Computed values

Q: What does r2SCAN+SOC give for electrons in the conduction band of Ca$_{2}$TeO$_{5}$ [C2/c]?
A: The maximum power factor divided by relaxation time at 300 K is 3.0 ×10¹⁰ W/(m K² s), the maximum power factor divided by relaxation time at 600 K is 8.1 ×10¹⁰ W/(m K² s) and the maximum power factor divided by relaxation time at 900 K is 14 ×10¹⁰ W/(m K² s).

Task: estimate the HSE06+SOC result for positive charge carriers (holes) in MgCdTe$_{2}$ [P3m1].
Answer: maximum power factor divided by relaxation time at 300 K 7.8 ×10¹⁰ W/(m K² s), maximum power factor divided by relaxation time at 600 K 20 ×10¹⁰ W/(m K² s) and maximum power factor divided by relaxation time at 900 K 34 ×10¹⁰ W/(m K² s)